Within PET-OMat-S (machine-learned potential), NiSbTe4 (space group P2/m) is found to have a formation energy per atom of -0.09 eV atom⁻¹. Within MACE-MPA-0 (machine-learned potential), Ni<sub>3</sub>Co<sub>4</sub>Fe<sub>7</sub> (space group P4mm) (shear strain of +2.25% between the [110] and [001] directions) is found to have a strain-induced change in total energy of 2.412 meV/atom and a shear stress σ<sub>s</sub> of 2.928 GPa. ordered In<sub>0.5</sub>Ga<sub>1.5</sub>O<sub>3</sub> (space group R3) (+1% biaxial strain parallel to (0001)) was studied in GGA-PBEsol, where its length of lattice vector a equals 5.186 Å, its c-axis lattice parameter equals 13.59 Å, its density ρ equals 6.610 g/cm³, its mean nearest-neighbor separation equals 1.965 Å, its shortest center-to-vertex distance in the Ga coordination polyhedron equals 1.938 Å and its longest Ga bond length in the first coordination shell equals 2.112 Å. Within DFT-LDA, Be<sub>2</sub>MgP<sub>2</sub> (space group P-3m1) (-2.4% uniaxial strain parallel to [11-20]) is found to have an atomic volume of 13.6 Å3/atom. BaTe (space group Fm-3m) (at the lattice parameters of SrTe) was studied in GW (G0W0@PBE), where its calculated electronic band gap equals 2.21 eV. Within GGA-PBEsol, Cd3Zn2S3Se2 (space group Cm) (+2.25% shear strain between [001] and [010]) is found to have a calculated direct gap E<sub>g</sub>,dir of 0.937 eV. Within GGA-PBEsol, Nb<sub>2</sub>O<sub>5</sub> (space group P2/m) is found to have a relative energy E<sub>rel</sub> (reference: I4/mmm structure) of -121.4 meV/atom. CrLi<sub>3</sub>Na<sub>2</sub>F<sub>8</sub> (space group R-3m) was studied in PBE+U, where its length of lattice vector a equals 6.182 Å and its c-axis lattice parameter equals 15.72 Å.